First-principles data

| compound | symmetry | method | result |
|---|---|---|---|
| Al1 Ca2 Ga3 Pt4 | P-4m2 | r2SCAN | field gradient Vzz (Ca) 1.25 ×10²¹ V/m²; field gradient's asymmetry (Ca) 0.18; quadrupole coupling size (Ca) 1.23 MHz; highest NQR line (Ca) 0.263 MHz; field gradient Vzz (Al) -1.23 ×10²¹ V/m²; field gradient's asymmetry (Al) 0.00 |
| Br4 K6 Te1 | Cmcm | r2SCAN+rVV10 | field gradient Vzz (Te) -11.5 ×10²¹ V/m²; field gradient's asymmetry (Te) 0.37 |
| AgReCl6 | R-3 | r2SCAN | field gradient Vzz (Cl) 14.8 ×10²¹ V/m²; field gradient's asymmetry (Cl) 0.39; quadrupole coupling size (Cl) 29.2 MHz; highest NQR line (Cl) 15.0 MHz |
| NbO2F | Ima2 | r2SCAN | field gradient Vzz (Nb) -14.6 ×10²¹ V/m²; field gradient's asymmetry (Nb) 0.18; quadrupole coupling size (Nb) 113 MHz; highest NQR line (Nb) 18.8 MHz; field gradient Vzz (F) 9.77 ×10²¹ V/m²; field gradient's asymmetry (F) 0.27 |